Calculated properties

Q: What does r2SCAN give for SnMgLa (space group Pnma, No. 62)?
A: The magnetic moment per atom is 0.26 μB/atom.

Q: What does r2SCAN+U give for spinel dicobalt silicate (remark: the magnetic order is undecided)?
A: The magnetic moment per atom is 0.86 μB/atom.

Task: estimate the r2SCAN result for NiCuS4 (space group P21/c, No. 14).
Answer: magnetic moment per atom 0.00 μB/atom

Q: What does r2SCAN give for W3C2 (space group P31m, No. 157)?
A: The magnetic moment per atom is 0.00 μB/atom.

Q: What does HSE06+D3 give for Zn9O9HF (space group C2, No. 5)?
A: The magnetic moment per atom is 0.00 μB/atom.

Q: What does r2SCAN give for Ti8Ru8Ir8Ga7Si (space group F-43m)?
A: The magnetic moment per atom is 0.00 μB/atom.

Task: estimate the HSE06 result for IrBi3O6 (space group Ia-3, No. 206).
Answer: magnetic moment per atom 0.00 μB/atom

Task: estimate the HSEsol result for sodium digermanate (space group P21/c, No. 14).
Answer: magnetic moment per atom 0.00 μB/atom